Simulation summary

Task: estimate the r²SCAN+rVV10 result for the etch step CH2F2(g) → CH2F (on 1 Al and 1 O) + F (on 1 Al) (CH2F2 breaking its C-F bond) on bare α-Al2O3(1-102) (1.22 nm² cell).
Answer: change in the cell's outward dipole (with the products adsorbed, from the surface before the step) -0.07 e Å